Computed values

With rev-vdW-DF2, we obtain for PtCuCaGe2 in I-4m2, no. 119 an electronic DOS in a window of about ±0.2 eV centered on the Fermi energy of 0.456 states/eV per atom.
Calculations on the (100) surface of Pd2Ni in C2/m (9.8 Å film) with DFT (PBEsol) yield an electronic DOS in a window of about ±0.2 eV centered on the Fermi energy of 1.613 states/eV per atom, an electron spin polarization in an energy window around E_F of -67.46 % and a maximum atom-resolved spin moment of 0.962 Bohr magnetons.
With HSE06 hybrid DFT, we obtain for the (001) surface of BiIn4 in C2/m, no. 12 (film thickness 5.5 Å) (remark: doubtful) an electronic DOS in a window of about ±0.2 eV centered on the Fermi energy of 0.360 states/eV per atom.
With r2SCAN meta-GGA, we obtain for the (11-20) surface of Ti4C2AsP in P-6m2, no. 187 (film thickness 6.3 Å) an electronic DOS in a window of about ±0.2 eV centered on the Fermi energy of 0.629 states/eV per atom.
Calculations on the (10-10) surface of AgW6 in R-3, no. 148 (film thickness 3.4 Å) with optB88-vdW yield an electronic DOS in a window of about ±0.2 eV centered on the Fermi energy of 1.016 states/eV per atom.
Calculations on the (100) surface of PdNb2 in I4/mcm, no. 140 (film thickness 12.6 Å) with DFT (PBEsol) yield an electronic DOS in a window of about ±0.2 eV centered on the Fermi energy of 1.092 states/eV per atom.
With r2SCAN meta-GGA, we obtain for the (101) surface of Sc2HfRu3 in P4/mmm (12.1 Å film) an electronic DOS in a window of about ±0.2 eV centered on the Fermi energy of 0.609 states/eV per atom.
With r2SCAN+rVV10, we obtain for the (010) surface of Al2CuNi2Ti in Amm2, no. 38 (film thickness 6.3 Å) an electronic DOS in a window of about ±0.2 eV centered on the Fermi energy of 0.658 states/eV per atom.